DFT results

| Formula | Space group | measured | Theory | Heat of formation [eV/atom] |
|---|---|---|---|---|
| GaGeS | R3̄m | - | vdW-DF3-opt2 | -0.40 |
| BaSiO3 | C2/c | BaSiO3 (P212121): formation enthalpy -1623.6 kJ/mol (298 K) | r2SCAN | -3.24 |
| La₃RhPd | P2₁/c | - | r2SCAN | -0.68 |
| TaNbCu₂Al₂ | Amm2 | - | r2SCAN | -0.31 |
| Cu₂MgGeSe₄ | I4̄2m | - | r²SCAN+rVV10 | -0.57 |
| Mg₂CdTe₃ | Cc | - | r2SCAN | -0.90 |
| V₂NiGa | Immm | - | r2SCAN | -0.30 |
| wurtzite-stannite Li₂CdGeS₄ | - | - | HSE06 | -0.97 |
| ErCu2Ga2 | P4/nmm | - | r2SCAN | -0.47 |
| palmierite-type Ba₃Nb₂O₈ | - | - | r²SCANh | -3.17 |
| Pt₃Se₄ | R3̄m | - | r²SCAN+D4 | -0.39 |
| BaTi2O5 | C2 | - | HSE06 | -3.24 |
| Cr2AlB2 | Cmmm | - | r2SCAN | -0.39 |
| MnPtZn₂ | Fm3̄m | - | r2SCAN | -0.46 |
| Sc4Ga4O11 | P1 | - | r²SCAN+rVV10 | -2.85 |
| Ba₃Ca₄ | I4/mmm | - | r2SCAN | 0.04 |